{"formula": "tetragonal Y5SnS4", "sg": "I4/m", "case": "(001) facet, film thickness 11.2 Å", "xc": "GGA-PBEsol", "density of states within about 0.2 eV of the Fermi level [states/eV per atom]": 0.325}
{"formula": "hexagonal HfZr2", "sg": "P6/mmm", "case": "(10-11) facet, film thickness 10.0 Å", "xc": "MGGAC", "density of states within about 0.2 eV of the Fermi level [states/eV per atom]": 1.204}
{"formula": "monoclinic TaNb6Mo2", "sg": "C2/m", "case": "(100) facet, film thickness 9.7 Å", "xc": "r²SCAN", "density of states within about 0.2 eV of the Fermi level [states/eV per atom]": 0.935}
{"formula": "hexagonal CaNi2Ga", "sg": "P63/mmc", "xc": "GGA-PBEsol", "density of states within about 0.2 eV of the Fermi level [states/eV per atom]": 0.625}
{"formula": "Ti2TaNbN4", "sg": "I4/mmm", "case": "(100) surface, 6.5 Å film", "xc": "r²SCAN", "density of states within about 0.2 eV of the Fermi level [states/eV per atom]": 0.482}
{"formula": "tetragonal Ag9Cu", "sg": "P4/m", "case": "(101) facet, film thickness 10.1 Å", "xc": "HSE", "density of states within about 0.2 eV of the Fermi level [states/eV per atom]": 0.229}
{"formula": "rhombohedral Pd2NiSn4", "sg": "R-3m", "xc": "r²SCAN", "density of states within about 0.2 eV of the Fermi level [states/eV per atom]": 0.351}
{"formula": "MoCr8", "sg": "I4/mmm", "xc": "DFT-LDA", "density of states within about 0.2 eV of the Fermi level [states/eV per atom]": 0.715}
{"formula": "tetragonal Mg6AgAl", "sg": "I4/mmm", "xc": "HSEsol", "density of states within about 0.2 eV of the Fermi level [states/eV per atom]": 0.309}
{"formula": "SrSn2Ge2", "sg": "P-3m1", "case": "(10-11) surface, 10.6 Å film", "xc": "r2SCAN+rVV10", "remark": "doubtful", "density of states within about 0.2 eV of the Fermi level [states/eV per atom]": 0.386}
{"formula": "monoclinic Fe4ZnGa", "sg": "C2/m", "case": "(110) facet, film thickness 7.0 Å", "xc": "HSE", "density of states within about 0.2 eV of the Fermi level [states/eV per atom]": 0.342, "spin polarisation near the Fermi level [%]": -14.30, "largest spin moment on one atom [μB]": 3.059}
{"formula": "tetragonal PdPtGe", "sg": "I-4m2", "xc": "rVV10", "density of states within about 0.2 eV of the Fermi level [states/eV per atom]": 0.284, "mean Fermi velocity [10⁵ m/s]": 9.534}
{"formula": "ScHfGe4", "sg": "Amm2", "case": "(110) surface, 8.0 Å film", "xc": "HSE", "density of states within about 0.2 eV of the Fermi level [states/eV per atom]": 0.348}
{"formula": "rhombohedral La2Y3", "sg": "R-3m", "xc": "r2SCAN+SOC", "density of states within about 0.2 eV of the Fermi level [states/eV per atom]": 1.241}
{"formula": "monoclinic Sr2Ni2Sn2N", "sg": "C2/m", "case": "(010) facet, film thickness 4.2 Å", "xc": "HSE", "density of states within about 0.2 eV of the Fermi level [states/eV per atom]": 0.455}
{"formula": "monoclinic CrFeSb4", "sg": "P2/m", "case": "(110) facet, film thickness 8.3 Å", "xc": "r²SCAN", "density of states within about 0.2 eV of the Fermi level [states/eV per atom]": 0.266, "spin polarisation near the Fermi level [%]": 7.71, "largest spin moment on one atom [μB]": 3.638}
{"formula": "CoNi3Cu2", "case": "(0001) film, about 12 Å thick, with Ru for the outermost Ni", "xc": "GGA-PBEsol", "remark": "doubtful", "density of states within about 0.2 eV of the Fermi level [states/eV per atom]": 1.146}
{"formula": "monoclinic ordered Ga0.7Al0.3", "sg": "C2/m", "xc": "DFT-LDA", "density of states within about 0.2 eV of the Fermi level [states/eV per atom]": 0.366}
{"formula": "tetragonal TaTi4C5", "sg": "I4/m", "case": "(001) facet, film thickness 8.7 Å", "xc": "MS-B86bl", "density of states within about 0.2 eV of the Fermi level [states/eV per atom]": 0.203}
{"formula": "tetragonal Zr4RhGa", "sg": "I422", "case": "(100) facet, film thickness 13.3 Å", "xc": "HSE", "density of states within about 0.2 eV of the Fermi level [states/eV per atom]": 0.663}
{"formula": "orthorhombic Zr3CoGe2", "sg": "Pnma", "case": "(001) facet, film thickness 15.6 Å", "xc": "HSE", "density of states within about 0.2 eV of the Fermi level [states/eV per atom]": 0.539}
{"formula": "cubic Au12Ge", "sg": "Im-3", "case": "(001) facet, film thickness 11.5 Å", "xc": "SOGGA", "remark": "doubtful", "density of states within about 0.2 eV of the Fermi level [states/eV per atom]": 0.375}
{"formula": "TiAu", "case": "(100)-cut slab, roughly 14 angstroms thick", "xc": "vdW-DF", "density of states within about 0.2 eV of the Fermi level [states/eV per atom]": 1.155, "spin polarisation near the Fermi level [%]": 0.06, "largest spin moment on one atom [μB]": 0.966}
{"formula": "orthorhombic Rh3Ni", "sg": "Pmmm", "case": "(110) facet, film thickness 10.8 Å", "xc": "GGA-PBEsol", "density of states within about 0.2 eV of the Fermi level [states/eV per atom]": 1.764}
{"formula": "tetragonal La3Cu4P4O2", "sg": "I4/mmm", "case": "(101) facet, film thickness 7.9 Å", "xc": "HSE", "density of states within about 0.2 eV of the Fermi level [states/eV per atom]": 0.185}
{"formula": "monoclinic ZrTiGeSi3", "sg": "C2", "xc": "r2SCAN+rVV10", "density of states within about 0.2 eV of the Fermi level [states/eV per atom]": 0.337}
{"formula": "monoclinic Fe2Co2Al7", "sg": "C2/m", "case": "(010) facet, film thickness 3.7 Å", "xc": "PBEsol+SOC", "density of states within about 0.2 eV of the Fermi level [states/eV per atom]": 0.953, "largest spin moment on one atom [μB]": 1.404, "largest orbital moment on one atom, in size [μB]": 0.087}
{"formula": "tetragonal Pt3PdNi4", "sg": "P4mm", "case": "(110) facet, film thickness 5.7 Å", "xc": "GGA-PBEsol", "remark": "doubtful", "density of states within about 0.2 eV of the Fermi level [states/eV per atom]": 1.664}
{"formula": "rhombohedral Ti4Co3Pd", "sg": "R-3m", "case": "(11-20) facet, film thickness 4.2 Å", "xc": "r²SCAN", "remark": "doubtful", "density of states within about 0.2 eV of the Fermi level [states/eV per atom]": 0.694, "spin polarisation near the Fermi level [%]": 1.05, "largest spin moment on one atom [μB]": 1.192}
{"formula": "hexagonal Sc3Zr", "sg": "P63/mmc", "case": "(0001) facet, film thickness 7.6 Å", "xc": "GGA-PBEsol", "density of states within about 0.2 eV of the Fermi level [states/eV per atom]": 1.777}
{"formula": "Hf3Zr2CN4", "sg": "I4mm", "xc": "GGA-PBEsol", "density of states within about 0.2 eV of the Fermi level [states/eV per atom]": 0.284, "shear modulus (Hill average) [GPa]": 172.2, "Young's modulus (Hill average) [GPa]": 426.1, "elastic constant C11 [GPa]": 489.2, "elastic constant C12 [GPa]": 211.4, "elastic constant C13 [GPa]": 112.6}
{"formula": "Ir3PtAl4", "sg": "P4/mmm", "case": "(110) surface, 10.3 Å film", "xc": "HSE", "density of states within about 0.2 eV of the Fermi level [states/eV per atom]": 0.379}